BiAg<sub>2</sub>NaCl<sub>6</sub> (R-3, #148); r2SCAN+rVV10; electron effective mass for density of states calculations 1.80 m0; minimum directional electron effective mass 0.86 m0; electron effective mass in the heaviest direction 3.65 m0; energy separation to the next conduction band at the CBM 0.63 eV; m*<sub>DOS</sub>,h 11.55 m0; effective hole mass m<sub>h</sub>* along the direction of smallest mass 4.70 m0